Simulation summary

| compound | symmetry | case | method | theoretical band gap [eV] | experiment |
|---|---|---|---|---|---|
| ellisite (Tl<sub>3</sub>AsS<sub>3</sub>) | - | at p = 4 GPa | GW (G₀W₀@PBEsol) | 0.98 | - |
| orthorhombic potassium metaniobate | - | initial structure: Pm | HSE06@PBE | 3.83 | - |
| TlCl | Pm-3m | on the lattice of TlBr | B3PW91 | 3.31 | unstrained TlCl (cubic, Pm-3m): band gap 3.2 eV |
| AgNaBr<sub>2</sub> | P3m1, #156 | - | HSE06@PBE | 3.02 | - |
| normal spinel magnesium aluminium oxide | - | - | PBEsol+D3(BJ) | 5.31 | - |
| dhcp aluminium | - | (0001)-plane biaxial strain: +3% | PBE+D3(BJ) | 0.00 | unstrained Al (Fm-3m): band gap 0 eV (a metal, no gap) |
| Na3SI | Pm-3m | - | GW (G₀W₀@PBE) | 4.16 | - |
| Zr3CN | R-3 | -0.8% uniaxial strain along [0001] | PBEsol | 0.00 | - |
| full-Heusler TaFe2Al | Fm-3m | - | PBEsol | 0.24 | - |
| Nb<sub>2</sub>TaK<sub>3</sub>O<sub>9</sub> | Cmmm, #65 | (001)-plane biaxial strain: +0.8% | PBEsol | 1.63 | - |
| SnHfSi2O8 | Imm2 | - | HSE06@PBE | 4.84 | - |
| H2NiO2 | P-3m1 | +0.75% biaxial strain in the (0001) plane | r²SCAN+rVV10 | 2.54 | H2NiO2 (P-3m1): optical gap 3.7 eV (approximate, p-type, discharged electrode material, optical absorption) |
| MoHgNSb | P3m1, #156 | - | PBE | 0.00 | - |
| AlGaInP<sub>3</sub> | Imm2, #44 | - | HSE06@PBE | 2.22 | - |
| RuNi | R-3m, #166 | +3.6% biaxial strain in (0001), no Poisson relaxation | PBEsol | 0.00 | - |
| Sr2ZrHfO6 | Amm2 | - | vdW-DF | 3.68 | - |
| Y<sub>2</sub>GeSiO<sub>7</sub> | Cm, #8 | - | HSE06@PBE | 6.17 | - |
| gamma-copper monochloride | - | relaxed from R3m | GW (G₀W₀@PBE) | 1.69 | band gap 3.3 eV (at the zone centre) |
| LiC | Immm, #71 | - | GW (G₀W₀@PBE) | 5.50 | - |
| GaScN<sub>2</sub> | P3m1, #156 | cell parameters taken from ScAlN<sub>2</sub> | GW (G₀W₀@PBE) | 3.27 | - |
| CaZn2 | Imma | at 3 GPa | r2SCAN | 0.00 | - |
| ZrHfIn<sub>2</sub>Si<sub>2</sub> | P-3m1, #164 | - | PW91 | 0.00 | - |
| ZrV5CN5 | P3m1 | on the lattice of ZrNb5CN5 | LDA | 0.00 | - |
| arsenic | - | two-dimensional crystal | PBEsol | 0.86 | - |
| Mo<sub>2</sub>WTaGe<sub>4</sub>Si<sub>4</sub> | Imm2, #44 | - | LDA | 0.00 | - |
| NaK<sub>2</sub>As | P6<sub>3</sub>/mmc, #194 | - | PBEsol | 0.21 | - |
| Ag2InGaS4 | I-4 | -2.4% uniaxial strain along [001] | HSE06 | 1.30 | - |
| MoWN<sub>2</sub> | Pmma, #51 | +3% [010] uniaxial strain, lateral dimensions fixed | PBE | 0.00 | - |
| Al<sub>2</sub>LuYO<sub>6</sub> | I-42m, #121 | - | PBE | 3.84 | - |
| Zr<sub>5</sub>Te<sub>2</sub>Se<sub>2</sub> | C2/m, #12 | - | PBEsol | 0.00 | - |
| Cu<sub>5</sub>AgNiPt | Pmm2, #25 | ε_[001] = +0.75%, uniaxial | PBE | 0.00 | - |
| AlBiPAs | P3m1, #156 | - | HSEsol | 0.00 | - |